Calculated properties

Compound; Symmetry; System; Method; Remark; Result
O6Sr3W; C2/m; +2% biaxial strain parallel to (010); MVS; -; m_e* 1.00 m0
La3Pd2Pt7; R-3m; -; DFT-HSE06; -; atomic volume 19.2 A^3/atom
AlAu2InO4; R-3m; -; HISS; -; calculated band gap E_g 1.91 eV
Cl6K2NaU; Fm-3m; -; PBEsol+SOC; -; "highest spin magnetic moment among all atomic sites 2.462 μB; maximum absolute site-resolved orbital moment m_orb 4.360 μB"
AgC2N2Rb; R-3m; -; LAK; -; calculated direct gap E_g,dir 3.862 eV
Mg4Nb4FeRu3Ni4; P-43m; -; PET-OMat-S (machine-learned potential); -; E_form -0.12 eV per atom
SbSe2; C2/m; constrained to the AsSe2 lattice; DFT (LDA); doubtful: the gap is so narrow that the bands may be inverted; hole eff. mass (directional harmonic avg.) 0.306 m0
As2CaGe; I-42d; -; DFT-r2SCAN; -; atomic volume 25.7 A^3/atom